First-principles data

Task: estimate the DFT-r2SCAN result for GaSb in F-43m (under a constant hydrostatic pressure of 4 GPa, in tension along [100], other stresses relaxed, stress and strain counted from the hydrostatic state).
Answer: lowest phonon frequency (over a small supercell's wavevectors without the translations, negative if imaginary, at 25% tensile strain) 0.49 THz